DFT results

## Ce1 Cl8 Na2 Np1 (#2)
r²SCAN+U results
per-atom electron population of the occupied Cl(3p) states: 5.5
mean energy of the filled chlorine 3p states measured from the valence band edge: -3.02 eV

## Ag5 La2 Y1 (#139)
r²SCAN results
per-atom electron population of the occupied La(5d) states: 2.4
lanthanum 5d band centre (filled states only, Fermi level at zero): -1.67 eV
per-atom electron population of the occupied La(4f) states: 0.1
lanthanum 4f band centre (filled states only, Fermi level at zero): -1.83 eV
per-atom electron population of the occupied Y(4d) states: 2.2
yttrium 4d band centre (filled states only, Fermi level at zero): -1.97 eV

## MnHCl3 (P-1)
r²SCAN+U+rVV10 results
per-atom electron population of the occupied Mn(3d) states: 5.2
mean energy of the filled manganese 3d states measured from the valence band edge: -2.91 eV
per-atom electron population of the occupied H(1s) states: 0.4
mean energy of the filled hydrogen 1s states measured from the valence band edge: -6.32 eV
per-atom electron population of the occupied Cl(3p) states: 5.5
mean energy of the filled chlorine 3p states measured from the valence band edge: -2.67 eV

## Pt1 Sr1 Zn1 (#62)
r²SCAN results
per-atom electron population of the occupied Pt(5d) states: 9.5
platinum 5d band centre (filled states only, Fermi level at zero): -2.97 eV
per-atom electron population of the occupied Zn(3d) states: 10
zinc 3d band centre (filled states only, Fermi level at zero): -7.36 eV